First-principles data

Within DFT (r2SCAN), SrLaGe2 (space group Pmc21) is found to have a states at the Fermi level of 0.50 per eV per atom.